Relaxed structures from a DFT study of these cases:
- the sublimation Mg2(C10H18N2P)4(s) → Mg2(C10H18N2P)4(g) (C10H18N2P has SMILES CC(C)(C)c1n[n-]c(C(C)(C)C)p1); molecular crystal, an ordered model of a disordered crystal
- the sublimation 1/2 Mg2(C10H18N2P)4(s) → MgC20H36N4P2(g) (C10H18N2P has SMILES CC(C)(C)c1n[n-]c(C(C)(C)C)p1); molecular crystal, an ordered model of a disordered crystal
- solid Mg2(C10H18N2P)4 (C10H18N2P has SMILES CC(C)(C)c1n[n-]c(C(C)(C)C)p1); molecular crystal, an ordered model of a disordered crystal
- gaseous Mg2(C10H18N2P)4 (C10H18N2P has SMILES CC(C)(C)c1n[n-]c(C(C)(C)C)p1); an ordered model of a disordered crystal
- gaseous MgC20H36N4P2, the monomer of Mg2(C10H18N2P)4 (C10H18N2P has SMILES CC(C)(C)c1n[n-]c(C(C)(C)C)p1); an ordered model of a disordered crystal

They can include metastable forms, forms that only their symmetry keeps from distorting, and reference structures, such as a clean host or a free molecule. Many lattices were held, and may come from another functional.

The crystal (Mg2(C10H18N2P)4), relaxed in rev-vdW-DF2 with the lattice free:
{"group": "P2_1/c", "cell": {"a": 9.941, "b": 12.912, "c": 18.663, "beta": 93.33}, "sites": [["C", "4e", 0.1036, 0.039, 0.1611], ["C", "4e", 0.1148, 0.0415, 0.6495], ["C", "4e", 0.1374, 0.7277, 0.3845], ["C", "4e", 0.1413, 0.144, 0.4062], ["C", "4e", 0.2197, 0.2241, 0.9982], ["C", "4e", 0.2428, 0.0129, 0.6954], ["C", "4e", 0.2456, 0.5093, 0.668], ["C", "4e", 0.2462, 0.6048, 0.2074], ["C", "4e", 0.2466, 0.0719, 0.766], ["C", "4e", 0.2484, 0.2264, 0.4255], ["C", "4e", 0.2484, 0.1905, 0.8679], ["C", "4e", 0.2544, 0.5863, 0.7311], ["C", "4e", 0.2604, 0.6385, 0.9606], ["C", "4e", 0.267, 0.7498, 0.9311], ["C", "4e", 0.2688, 0.5671, 0.599], ["C", "4e", 0.2773, 0.6743, 0.4933], ["C", "4e", 0.3493, 0.0773, 0.1825], ["C", "4e", 0.3668, 0.0452, 0.6545], ["C", "4e", 0.3888, 0.1749, 0.431], ["C", "4e", 0.3891, 0.7414, 0.3847], ["H", "4e", 0.0235, 0.0201, 0.6768], ["H", "4e", 0.0255, 0.5213, 0.6537], ["H", "4e", 0.04, 0.1785, 0.3998], ["H", "4e", 0.0481, 0.7376, 0.4161], ["H", "4e", 0.0842, 0.084, 0.2097], ["H", "4e", 0.0948, 0.0918, 0.1148], ["H", "4e", 0.1104, 0.1254, 0.6385], ["H", "4e", 0.1128, 0.0004, 0.5976], ["H", "4e", 0.1204, 0.1856, 0.995], ["H", "4e", 0.1279, 0.7193, 0.8382], ["H", "4e", 0.1377, 0.6476, 0.3642], ["H", "4e", 0.1407, 0.0848, 0.4489], ["H", "4e", 0.1595, 0.6308, 0.2369], ["H", "4e", 0.1622, 0.1046, 0.3556], ["H", "4e", 0.1723, 0.6287, 0.9932], ["H", "4e", 0.1759, 0.6463, 0.7243], ["H", "4e", 0.22, 0.2161, 0.5404], ["H", "4e", 0.2403, 0.5452, 0.7821], ["H", "4e", 0.2426, 0.6455, 0.1554], ["H", "4e", 0.2511, 0.5828, 0.9158], ["H", "4e", 0.2961, 0.1652, 0.0136], ["H", "4e", 0.3236, 0.1231, 0.2297], ["H", "4e", 0.3393, 0.6289, 0.2378], ["H", "4e", 0.3504, 0.1321, 0.1372], ["H", "4e", 0.3516, 0.6192, 0.9944], ["H", "4e", 0.3536, 0.6249, 0.7349], ["H", "4e", 0.3662, 0.1293, 0.6447], ["H", "4e", 0.3665, 0.005, 0.6022], ["H", "4e", 0.3849, 0.6696, 0.3522], ["H", "4e", 0.3877, 0.6954, 0.8452], ["H", "4e", 0.3928, 0.1145, 0.473], ["H", "4e", 0.4111, 0.1381, 0.3796], ["H", "4e", 0.4513, 0.0456, 0.1957], ["H", "4e", 0.4612, 0.0254, 0.6854], ["H", "4e", 0.4681, 0.2325, 0.4442], ["H", "4e", 0.485, 0.7458, 0.4172], ["Mg", "4e", 0.4424, 0.5155, 0.4115], ["N", "4e", 0.3208, 0.0376, 0.8233], ["N", "4e", 0.3213, 0.1052, 0.8809], ["N", "4e", 0.3675, 0.5391, 0.557], ["N", "4e", 0.3711, 0.5992, 0.4959], ["P", "4e", 0.1686, 0.1927, 0.781], ["P", "4e", 0.1728, 0.6733, 0.5661]]}

A free molecule (40 C, 72 H, 2 Mg, 8 N and 4 P atoms), relaxed in rev-vdW-DF2:
126
pbc="F F F"
H -4.625 1.282 0.087
H -3.936 2.805 -0.547
H -2.861 1.449 -0.081
H -5.363 1.16 -3.62
H -5.382 2.631 -2.611
H -6.101 1.117 -1.999
H -1.796 1.5 -2.423
H -2.871 2.868 -2.855
H -2.83 1.396 -3.869
H -3.325 -4.823 -0.138
H -1.877 -4.831 -1.18
H -3.068 -6.145 -1.308
H -2.079 -4.331 -3.663
H -3.683 -4.101 -4.405
H -3.203 -5.713 -3.797
H -5.271 -5.822 -2.361
H -5.793 -4.227 -2.962
H -5.658 -4.511 -1.209
H 4.625 -1.282 -0.087
H 3.936 -2.805 0.547
H 2.861 -1.449 0.082
H 5.363 -1.16 3.62
H 5.382 -2.631 2.611
H 6.101 -1.117 1.999
H 1.796 -1.5 2.423
H 2.871 -2.868 2.855
H 2.83 -1.396 3.869
H 3.325 4.823 0.138
H 1.877 4.831 1.18
H 3.068 6.145 1.308
H 2.079 4.331 3.663
H 3.683 4.101 4.405
H 3.203 5.713 3.797
H 5.271 5.822 2.361
H 5.793 4.227 2.962
H 5.658 4.511 1.209
H -3.599 -2.765 3.246
H -3.139 -4.307 2.471
H -3.415 -2.846 1.476
H -1.183 -3.411 0.479
H -0.722 -4.637 1.635
H 0.336 -3.216 1.452
H 0.068 -3.089 4.071
H -1.12 -4.425 4.026
H -1.555 -2.863 4.768
H -0.242 -3.307 -1.747
H 1.017 -4.484 -2.088
H 1.366 -3.194 -0.915
H 2.92 -4.007 -3.548
H 3.265 -2.352 -4.12
H 3.475 -2.754 -2.398
H -0.509 -2.525 -4.127
H 0.932 -2.275 -5.143
H 0.555 -3.907 -4.523
H 0.242 3.307 1.747
H -1.017 4.484 2.088
H -1.366 3.194 0.915
H -2.92 4.007 3.548
H -3.265 2.352 4.12
H -3.475 2.754 2.398
H 0.509 2.525 4.127
H -0.932 2.275 5.143
H -0.555 3.907 4.523
H 3.599 2.765 -3.246
H 3.139 4.307 -2.471
H 3.415 2.846 -1.476
H 1.183 3.411 -0.479
H 0.722 4.637 -1.635
H -0.336 3.216 -1.452
H -0.068 3.089 -4.071
H 1.12 4.425 -4.026
H 1.555 2.863 -4.768
P -4.835 -1.597 -2.546
P 4.835 1.597 2.546
P -1.925 -0.209 3.737
P 1.925 0.209 -3.737
C -3.741 -0.353 -1.95
C -3.64 -2.786 -2.012
C 3.741 0.353 1.95
C 3.64 2.786 2.012
C -1.371 -1.334 2.505
C 1.316 -1.071 -2.695
C -1.316 1.071 2.695
C 1.371 1.334 -2.505
N -2.625 -0.848 -1.413
N -2.56 -2.231 -1.446
N 2.625 0.848 1.413
N 2.56 2.231 1.446
N -0.804 -0.745 1.439
N 0.756 -0.631 -1.556
N -0.756 0.631 1.556
N 0.804 0.745 -1.439
C -3.826 1.707 -0.543
C -5.27 1.535 -2.589
C -2.783 1.768 -2.833
C -2.952 -5.061 -1.145
C -3.138 -4.628 -3.607
C -5.201 -4.736 -2.186
C 3.826 -1.707 0.543
C 5.27 -1.535 2.589
C 2.783 -1.768 2.833
C 2.952 5.061 1.145
C 3.138 4.628 3.607
C 5.201 4.736 2.186
C -3.009 -3.213 2.433
C -0.714 -3.547 1.471
C -0.998 -3.333 3.944
C 0.852 -3.418 -1.864
C 2.851 -2.939 -3.287
C 0.538 -2.832 -4.28
C -0.852 3.418 1.864
C -2.851 2.939 3.287
C -0.538 2.832 4.28
C 3.009 3.213 -2.433
C 0.714 3.547 -1.471
C 0.998 3.333 -3.944
C -3.914 1.157 -1.981
C -3.73 -4.29 -2.222
C 3.914 -1.157 1.981
C 3.73 4.29 2.222
C -1.517 -2.846 2.577
C 1.381 -2.556 -3.018
C -1.381 2.556 3.018
C 1.517 2.846 -2.577
Mg -0.887 -1.365 -0.537
Mg 0.887 1.365 0.537

A free molecule (40 C, 72 H, 2 Mg, 8 N and 4 P atoms), relaxed in rev-vdW-DF2:
126
pbc="F F F"
H 3.175 3.674 4.282
H 4.115 2.187 4.588
H 2.629 2.513 5.517
H 2.425 1.454 1.312
H 4.006 1.577 2.143
H 3.053 3.049 1.796
H 1.707 0.229 4.815
H 3.216 -0.077 3.908
H 1.631 -0.209 3.089
H -3.802 2.182 4.217
H -3.905 2.587 2.483
H -4.847 3.523 3.668
H -2.811 4.712 1.596
H -2.035 5.856 2.72
H -3.811 5.658 2.734
H -3.771 5.144 5.196
H -2.003 5.364 5.229
H -2.721 3.857 5.852
H -2.973 -1.196 -3.403
H -4.012 -1.699 -2.037
H -2.404 -0.973 -1.729
H -2.736 -4.972 -3.385
H -4.195 -4.026 -2.995
H -3.17 -3.56 -4.381
H -1.77 -3.003 -0.304
H -3.381 -3.716 -0.619
H -1.899 -4.644 -0.987
H 2.204 -1.967 -6.091
H 2.969 -1.055 -4.767
H 3.966 -2.097 -5.821
H 3.918 -2.285 -2.744
H 3.721 -4.052 -2.597
H 4.854 -3.372 -3.799
H 3.795 -4.602 -5.666
H 2.655 -5.379 -4.533
H 2.04 -4.516 -5.964
H -1.603 -1.275 4.907
H -3.124 -0.355 4.728
H -1.601 0.289 4.052
H -2.969 0.556 1.953
H -4.358 -0.385 2.43
H -3.442 -0.896 0.985
H -2.678 -3.336 3.857
H -3.498 -3.209 2.281
H -4.202 -2.422 3.724
H -2.87 2.535 0.387
H -4.337 2.492 -0.596
H -3.224 1.116 -0.685
H -4.265 2.744 -3.076
H -2.714 2.98 -3.931
H -3.105 1.391 -3.225
H -2.179 4.778 -0.661
H -2.2 4.962 -2.431
H -3.731 4.727 -1.547
H 2.906 -2 -0.702
H 4.225 -2.673 0.221
H 3.348 -1.271 0.893
H 3.913 -4.231 2.043
H 2.342 -4.416 2.863
H 3.233 -2.88 2.998
H 1.437 -4.045 -0.795
H 1.325 -5.11 0.63
H 2.896 -4.88 -0.19
H 3.305 3.231 -0.782
H 4.524 3.216 -2.091
H 3.025 4.172 -2.269
H 2.439 1.218 -4.537
H 2.546 2.993 -4.465
H 4.024 2.009 -4.293
H 2.973 -0.169 -2.438
H 4.477 0.725 -2.193
H 3.302 0.675 -0.867
P 0.046 3.482 4.497
P -0.066 -3.955 -4.087
P -0.134 -3.085 2.675
P 0.142 3.266 -2.831
C 0.875 2.406 3.373
C -1.385 3.309 3.478
C -0.898 -2.953 -2.898
C 1.397 -3.042 -3.709
C -1.162 -1.729 2.233
C -1.072 2.521 -1.798
C 0.978 -2.509 1.441
C 1.272 2.079 -2.191
N 0.101 2.009 2.362
N -1.187 2.513 2.417
N -0.102 -2.048 -2.328
N 1.205 -2.095 -2.779
N -0.661 -0.957 1.255
N -0.609 1.498 -1.06
N 0.559 -1.408 0.796
N 0.728 1.229 -1.303
C 3.097 2.603 4.524
C 2.985 1.99 2.094
C 2.204 0.357 3.84
C -3.886 3.012 3.497
C -2.853 5.126 2.615
C -2.806 4.628 5.07
C -2.97 -1.643 -2.395
C -3.155 -3.954 -3.353
C -2.346 -3.637 -0.996
C 2.988 -2.006 -5.32
C 3.876 -3.227 -3.31
C 2.812 -4.501 -5.179
C -2.181 -0.631 4.227
C -3.348 -0.481 2.001
C -3.26 -2.664 3.208
C -3.271 2.214 -0.592
C -3.195 2.478 -3.078
C -2.669 4.436 -1.586
C 3.231 -2.212 0.334
C 2.983 -3.708 2.316
C 1.964 -4.377 0.115
C 3.443 3.234 -1.874
C 2.951 2.059 -4.046
C 3.399 0.734 -1.964
C 2.287 1.851 3.46
C -2.724 4.007 3.667
C -2.339 -3.048 -2.422
C 2.759 -3.198 -4.368
C -2.479 -1.372 2.904
C -2.541 2.91 -1.747
C 2.281 -3.187 1.049
C 2.754 2.011 -2.519
Mg -0.962 1.067 0.932
Mg 0.973 -0.819 -1.146

A free molecule (20 C, 36 H, 1 Mg, 4 N and 2 P atoms), relaxed in rev-vdW-DF2:
63
pbc="F F F"
H -0.354 -0.3 -4.72
H -1.048 1.311 -5.058
H -1.164 0.613 -3.42
H 0.052 3.406 -4.091
H 1.513 3.26 -3.074
H -0.065 2.711 -2.452
H 1.88 0.528 -5.666
H 2.646 1.989 -4.991
H 1.151 2.129 -5.952
H 4.721 -0.049 0.459
H 4.911 -1.62 1.288
H 3.333 -0.786 1.303
H 2.221 -2.883 0.349
H 3.8 -3.714 0.333
H 2.829 -3.607 -1.163
H 4.867 -2.589 -2.34
H 5.782 -2.683 -0.813
H 5.642 -1.129 -1.675
H 0.155 1.775 4.396
H 0.399 3.5 3.999
H 0.779 2.242 2.792
H -3.337 3.131 3.864
H -1.981 4.029 4.597
H -2.265 2.325 5.038
H -0.759 3.401 1.107
H -1.139 4.656 2.317
H -2.457 3.739 1.534
H -1.885 -3.392 2.704
H -1.396 -3.229 0.997
H -2.712 -4.348 1.442
H -2.948 -2.069 -0.675
H -4.521 -1.426 -0.135
H -4.262 -3.191 -0.229
H -4.951 -3.475 2.168
H -5.257 -1.723 2.303
H -4.176 -2.531 3.467
N 0.958 0.289 -1.735
P 3.129 -0.25 -3.054
P -3.129 0.25 3.054
C 1.547 0.518 -2.911
C 2.891 -0.873 -1.42
C -1.787 1.263 2.519
C -2.651 -0.909 1.812
N 1.725 -0.504 -0.884
N -1.095 0.727 1.511
N -1.588 -0.512 1.107
Mg 0 0 0
C -0.516 0.707 -4.305
C 0.566 2.771 -3.352
C 1.679 1.51 -5.21
C 4.221 -1.003 0.69
C 3.125 -3.066 -0.251
C 5.104 -2.052 -1.409
C 0.08 2.526 3.593
C -2.294 3.047 4.207
C -1.434 3.665 1.935
C -2.257 -3.37 1.667
C -3.785 -2.23 0.022
C -4.489 -2.505 2.412
C 0.826 1.371 -3.942
C 3.833 -1.744 -0.605
C -1.364 2.618 3.064
C -3.295 -2.245 1.483

A free molecule (20 C, 36 H, 1 Mg, 4 N and 2 P atoms), relaxed in rev-vdW-DF2:
63
pbc="F F F"
H 3.534 -1.628 -3.636
H 2.623 -1.427 -2.116
H 4.034 -0.389 -2.451
H 1.375 -1.324 -4.971
H 0.366 0.128 -4.72
H 0.462 -1.122 -3.452
H 3.92 1.361 -4.321
H 2.415 1.573 -5.252
H 3.389 0.094 -5.458
H 2.422 5.392 -0.97
H 1.071 6.329 -0.28
H 0.918 5.606 -1.902
H -1.231 4.425 -1.154
H -1.052 5.202 0.444
H -1.231 3.431 0.325
H 0.928 3.124 1.663
H 1.104 4.895 1.781
H 2.435 3.906 1.117
H 2.831 -3.209 3.169
H 2.257 -2.282 1.758
H 1.664 -3.941 2.033
H -0.387 -3.114 5.103
H 1.309 -3.664 5.113
H 0.127 -4.436 4.024
H 1.519 -0.384 3.306
H 2.095 -1.313 4.716
H 0.411 -0.719 4.663
H -3.212 -3.315 -1.06
H -2.909 -1.618 -1.518
H -4.575 -2.258 -1.526
H -3.649 0.278 0.033
H -4.467 -0.095 1.572
H -5.313 -0.364 0.023
H -5.769 -2.758 0.624
H -4.965 -2.531 2.199
H -4.45 -3.851 1.119
N 1.055 0.728 -1.539
P 2.014 2.9 -2.59
P -2.014 -2.9 2.59
C 1.764 1.153 -2.587
C 1.092 2.96 -1.087
C -0.403 -2.187 2.487
C -2.453 -1.925 1.187
N 0.672 1.759 -0.683
N -0.279 -1.318 1.482
N -1.448 -1.169 0.74
Mg 0 0 0
C 3.165 -0.888 -2.908
C 1.038 -0.589 -4.223
C 3.039 0.836 -4.723
C 1.325 5.449 -0.891
C -0.785 4.315 -0.153
C 1.34 4.014 1.163
C 1.956 -3.004 2.532
C 0.436 -3.477 4.468
C 1.23 -1.136 4.056
C -3.609 -2.289 -0.997
C -4.336 -0.423 0.529
C -4.8 -2.808 1.146
C 2.251 0.137 -3.607
C 0.747 4.18 -0.25
C 0.796 -2.453 3.384
C -3.794 -1.865 0.473
